Relaxed structures from a DFT study of an N vacancy near the interface of pseudomorphic Al0.25Ga0.75N on GaN(0001)

They can include metastable forms and reference structures, such as a clean host or a free molecule. Learned potentials proposed many of the starting structures, and made any amorphous part.

A reaction's end (Al20Ga140H2N159, charge +1), relaxed in HSE06:
321
Lattice="12.7344 0 0 0 11.0283 0 0 0 25.7721" pbc="T T T"
N 0.007 1.836 0.716
N 3.192 1.831 0.682
N 6.374 1.835 0.716
N 9.556 1.836 0.67
N 1.596 4.588 0.716
N 4.786 4.59 0.721
N 7.966 4.589 0.711
N 11.151 4.589 0.713
N 0.003 7.346 0.671
N 3.191 7.349 0.721
N 6.374 7.347 0.67
N 9.558 7.349 0.71
N 1.599 10.1 0.722
N 4.78 10.103 0.717
N 7.967 10.104 0.714
N 11.146 10.102 0.719
Ga 1.602 0.916 1.346
Ga 4.779 0.916 1.348
Ga 7.97 0.917 1.342
Ga 11.143 0.918 1.342
Ga 3.191 3.666 1.346
Ga 9.557 3.667 1.344
Ga 1.591 6.431 1.343
Ga 4.788 6.432 1.346
Ga 7.96 6.431 1.34
Ga 11.152 6.431 1.344
Ga 0.004 9.178 1.347
Ga 6.374 9.18 1.342
Ga 0.006 3.671 1.357
Ga 6.376 3.671 1.356
Ga 3.191 9.185 1.36
Ga 9.555 9.184 1.355
N 1.595 0.918 3.299
N 4.776 0.917 3.3
N 7.963 0.918 3.296
N 11.142 0.918 3.296
N 0.002 3.674 3.305
N 3.185 3.672 3.299
N 6.37 3.674 3.305
N 9.553 3.672 3.296
N 1.591 6.432 3.297
N 4.779 6.432 3.299
N 7.959 6.432 3.294
N 11.146 6.431 3.297
N 0.001 9.185 3.299
N 3.186 9.188 3.308
N 6.369 9.186 3.296
N 9.552 9.187 3.303
Ga 0.001 1.835 3.936
Ga 3.185 1.836 3.939
Ga 6.37 1.835 3.935
Ga 9.552 1.836 3.937
Ga 1.594 4.594 3.936
Ga 4.777 4.593 3.935
Ga 7.962 4.594 3.934
Ga 11.143 4.593 3.936
Ga 0.001 7.349 3.939
Ga 3.185 7.349 3.936
Ga 9.552 7.349 3.934
Ga 6.369 7.351 3.937
Ga 1.592 10.107 3.937
Ga 4.779 10.107 3.937
Ga 7.959 10.108 3.933
Ga 11.144 10.108 3.934
N 3.181 1.838 5.893
N 6.364 1.838 5.89
N 9.549 1.838 5.891
N 12.732 1.838 5.891
N 1.589 4.595 5.891
N 4.772 4.596 5.89
N 7.957 4.596 5.889
N 11.14 4.596 5.891
N 3.181 7.352 5.891
N 6.364 7.353 5.891
N 9.548 7.352 5.889
N 12.732 7.352 5.893
N 1.589 10.11 5.892
N 4.773 10.11 5.891
N 7.956 10.11 5.888
N 11.141 10.11 5.889
Ga 1.589 0.919 6.526
Ga 4.773 0.919 6.525
Ga 7.955 0.919 6.523
Ga 11.14 0.919 6.524
Ga 3.18 3.677 6.526
Ga 6.363 3.676 6.523
Ga 9.547 3.677 6.524
Ga 12.731 3.676 6.525
Ga 1.59 6.433 6.525
Ga 4.772 6.434 6.524
Ga 7.956 6.434 6.522
Ga 11.139 6.434 6.524
Ga 3.181 9.191 6.526
Ga 6.364 9.191 6.524
Ga 9.548 9.192 6.522
Ga 12.732 9.192 6.524
N 1.585 0.922 8.484
N 4.768 0.921 8.482
N 7.951 0.922 8.479
N 11.137 0.922 8.481
N 3.175 3.679 8.483
N 6.358 3.678 8.481
N 9.543 3.679 8.481
N 12.727 3.679 8.486
N 1.586 6.435 8.482
N 4.768 6.436 8.481
N 7.95 6.437 8.477
N 11.135 6.437 8.482
N 3.176 9.193 8.485
N 6.36 9.194 8.48
N 9.544 9.196 8.48
N 12.728 9.195 8.48
Ga 3.177 1.841 9.113
Ga 6.359 1.839 9.113
Ga 9.543 1.839 9.106
Ga 12.728 1.84 9.115
Ga 1.585 4.599 9.115
Ga 4.766 4.599 9.113
Ga 7.949 4.6 9.107
Ga 11.134 4.599 9.112
Ga 3.177 7.354 9.114
Ga 6.359 7.356 9.11
Ga 9.541 7.357 9.107
Ga 12.729 7.357 9.107
Ga 1.584 10.113 9.116
Ga 4.769 10.113 9.115
Ga 7.95 10.113 9.112
Ga 11.137 10.113 9.112
N 3.173 1.843 11.072
N 6.356 1.84 11.072
N 9.54 1.838 11.062
N 12.725 1.841 11.079
N 1.582 4.601 11.078
N 4.759 4.602 11.074
N 7.943 4.604 11.065
N 11.127 4.604 11.076
N 3.173 7.355 11.075
N 6.354 7.358 11.066
N 9.535 7.361 11.065
N 12.728 7.362 11.064
N 1.581 10.117 11.077
N 4.767 10.115 11.075
N 7.945 10.116 11.072
N 11.136 10.117 11.073
Ga 1.585 0.925 11.708
Ga 4.763 0.924 11.707
Ga 7.948 0.925 11.703
Ga 11.129 0.925 11.703
Ga 3.172 3.678 11.706
Ga 6.352 3.681 11.69
Ga 9.528 3.675 11.685
Ga 12.722 3.682 11.692
Ga 1.579 6.441 11.703
Ga 4.766 6.44 11.706
Ga 7.944 6.441 11.698
Ga 11.131 6.453 11.686
Ga 3.174 9.195 11.697
Ga 6.356 9.193 11.705
Ga 9.539 9.2 11.691
Ga 12.725 9.196 11.706
N 9.514 3.641 13.644
N 6.345 3.68 13.642
N 11.155 6.482 13.645
N 9.538 9.208 13.644
N 1.608 0.944 13.679
N 4.732 0.941 13.673
N 7.975 0.944 13.668
N 11.102 0.945 13.673
N 3.166 3.647 13.677
N 12.711 3.688 13.66
N 1.548 6.456 13.674
N 4.79 6.456 13.671
N 7.913 6.46 13.663
N 3.171 9.194 13.651
N 6.355 9.162 13.67
N 12.723 9.165 13.673
Ga 11.087 4.627 14.203
Al 3.174 1.842 14.272
Ga 6.354 1.845 14.279
Al 9.535 1.845 14.261
Ga 12.721 1.841 14.27
Ga 1.581 4.605 14.268
Ga 4.763 4.601 14.28
Ga 7.931 4.604 14.267
Ga 3.171 7.358 14.285
Al 6.352 7.36 14.266
Ga 9.529 7.373 14.269
Al 12.72 7.362 14.263
Ga 1.583 10.111 14.284
Ga 4.763 10.113 14.283
Ga 7.945 10.118 14.28
Ga 11.13 10.117 14.284
N 11.08 4.633 16.141
N 3.176 1.84 16.174
N 9.546 1.847 16.165
N 6.358 1.877 16.241
N 4.784 4.58 16.24
N 7.896 4.591 16.227
N 3.163 7.379 16.25
N 6.349 7.359 16.164
N 9.525 7.415 16.23
N 12.724 7.356 16.168
N 1.613 10.097 16.245
N 4.734 10.091 16.244
N 7.977 10.104 16.24
N 12.724 1.904 16.268
N 1.527 4.572 16.265
N 11.11 10.11 16.251
Al 12.631 3.737 16.625
Ga 1.6 0.925 16.846
Ga 4.767 0.92 16.845
Ga 7.957 0.93 16.841
Ga 11.13 0.94 16.849
Ga 3.175 3.663 16.844
Al 6.349 3.679 16.831
Ga 9.508 3.681 16.81
Ga 1.567 6.434 16.849
Ga 4.772 6.438 16.843
Ga 7.934 6.449 16.833
Ga 11.116 6.47 16.812
Al 3.177 9.185 16.838
Ga 6.36 9.187 16.842
Al 9.538 9.212 16.834
Ga 12.729 9.188 16.845
H 12.13 4.053 18.268
N 6.377 3.666 18.726
N 3.196 9.152 18.733
N 9.554 9.221 18.73
N 1.68 0.873 18.804
N 4.765 0.92 18.805
N 8.013 0.943 18.801
N 11.165 0.982 18.818
N 3.251 3.615 18.802
N 9.508 3.641 18.777
N 1.54 6.381 18.819
N 4.812 6.441 18.805
N 7.922 6.459 18.795
N 11.143 6.501 18.779
N 0.009 9.137 18.807
N 6.375 9.152 18.802
H 0.703 3.259 19.296
Al 3.219 1.813 19.419
Ga 6.384 1.839 19.409
Al 9.564 1.848 19.411
Ga 4.828 4.586 19.416
Ga 7.929 4.601 19.406
Ga 11.007 4.68 19.363
Ga 3.195 7.337 19.418
Al 12.727 7.336 19.413
Al 6.367 7.356 19.407
Ga 9.525 7.398 19.405
Ga 1.626 10.051 19.419
Ga 4.778 10.09 19.412
Ga 7.965 10.117 19.411
Ga 11.147 10.101 19.414
Ga 0.097 1.68 19.52
Ga 1.766 4.585 19.518
N 3.197 1.828 21.307
N 9.567 1.831 21.296
N 11.213 4.556 21.293
N 0.012 7.341 21.298
N 6.375 7.346 21.296
N 0.018 1.831 21.427
N 6.381 1.87 21.366
N 1.602 4.578 21.425
N 4.828 4.568 21.372
N 7.944 4.572 21.361
N 3.194 7.377 21.37
N 9.56 7.382 21.36
N 1.638 10.072 21.374
N 4.752 10.081 21.368
N 8.001 10.086 21.366
N 11.12 10.082 21.366
Ga 1.638 0.893 22.015
Ga 4.788 0.911 21.98
Ga 7.977 0.917 21.977
Ga 11.13 0.903 22.002
Ga 3.227 3.645 22.014
Al 0.026 3.658 21.972
Al 6.387 3.667 21.981
Ga 9.567 3.657 21.964
Ga 1.597 6.447 22.004
Ga 4.797 6.429 21.983
Ga 7.959 6.433 21.975
Ga 11.163 6.431 21.964
Ga 0.008 9.172 21.982
Al 3.2 9.177 21.984
Ga 6.378 9.174 21.977
Al 9.557 9.183 21.977
N 4.754 0.931 23.932
N 8.004 0.934 23.928
N 11.114 0.929 23.944
N 9.568 3.633 23.914
N 0.008 3.669 23.859
N 6.381 3.669 23.869
N 1.567 6.45 23.945
N 4.819 6.445 23.933
N 7.934 6.446 23.926
N 11.186 6.439 23.915
N 0.007 9.142 23.932
N 6.377 9.144 23.93
N 3.194 9.181 23.872
N 9.56 9.182 23.866
N 1.643 0.926 23.953
N 3.201 3.625 23.952
Ga 0.01 1.835 24.541
Ga 6.379 1.836 24.54
Al 9.558 1.834 24.548
Ga 1.597 4.585 24.541
Ga 4.798 4.588 24.549
Ga 7.968 4.587 24.534
Ga 11.159 4.585 24.539
Al 0.005 7.345 24.55
Al 6.377 7.347 24.547
Ga 9.559 7.349 24.533
Ga 3.197 7.351 24.548
Ga 1.606 10.091 24.55
Ga 4.782 10.099 24.541
Ga 7.973 10.101 24.537
Ga 11.145 10.096 24.546
Al 3.201 1.826 24.564
